Calculated properties

1. Fe₇Ga₃(100) surface (space group C2/m, No. 12), 12.7 Å thin film: r2SCAN meta-GGA electron work function 4.26 eV
2. YAgAl₄Ge₂(112̄0) surface (space group R3̄m, No. 166), 4.2 Å thin film: HISS electron work function 4.23 eV
3. Ba2Rh (space group P-3m1), (10-10) surface, 15.4 Å film: mBEEF electron work function 1.91 eV
4. Pd8SbTe2, (100) film, about 7 Å thick (on the ordered crystal's own axes), with Se for the outermost Te: optB86b-vdW electron work function 4.82 eV
5. WCr(001) surface (space group P4/nmm, No. 129), 12.0 Å thin film: r2SCAN+rVV10 electron work function 4.43 eV
6. ZrAu(100) surface (space group P4/nmm, No. 129), 12.3 Å thin film: HSE06 hybrid DFT electron work function 3.41 eV
7. UFe2Si2 (space group I4/mmm), (100) surface, 3.9 Å film: DFT (PBEsol) electron work function 4.43 eV
8. CaMg₅Sn₆, (010) slab, ~14 Å thick ({110} of the parent tetragonal lattice): HSE06 hybrid DFT electron work function 3.76 eV
9. Sr₃Al₂Ge₄(110) surface (space group C2/m, No. 12), 15.8 Å thin film: optB88-vdW (remark: doubtful: the differences between the cells may be largely numerical noise or rounding) electron work function 3.24 eV
10. Sc₂RhZn(110) surface (space group P4/mmm, No. 123), 9.1 Å thin film: DFT (PBEsol) electron work function 3.78 eV
11. AuCu₂Zn, (100) slab, thickness of about 8 Å, with substitution of the outermost Au by Pd: vdW-DF-cx electron work function 4.32 eV
12. MnPdTe₄, (010) slab, ~8 Å slab cut parallel to {11-20} of the hexagonal parent structure, with Ni occupying the outermost Mn sites: DFT (PBEsol) electron work function 4.78 eV